DFT results

We ran r2SCAN on Nb2TaMo3 (space group P2/m) and found that its mean distance between the niobium site and the 14 closest atoms is 2.973 Å.